Calculations on Pb substituting for Mo in Zr6MoAg (C2/m) (1 in 4) with GGA-PBEsol yield a ΔE_sub of -0.48 eV.
With GGA-PBEsol, we obtain for Zn substituting for Cu in CuAl2O4 (I41/amd) (1 in 4) a ΔE_sub of -2.60 eV.
Calculations on Ge substituting for Ga in AgGa2AsSe2 (I-4m2) (1 in 10) with MACE-MPA-0 (machine-learned potential) yield a ΔE_sub of 0.97 eV.
With LDA, we obtain for a S-for-Se substitution in Cu5Se2O (P21/m) (1-in-8 replacement) (remark: doubtful: it includes the strain energy of another functional's geometry) a ΔE_sub of -0.68 eV.